GGA-PBE predicts that Zn substituting for Pt (next to 8 Al, 2 Cu, 1 Ni and 3 Pt) in Pt2NiCuAl4 (C2) (1 in 8) has a density of states N(E) averaged over approximately E$_{F}$ ± 0.4 eV of 0.291 states/eV per atom.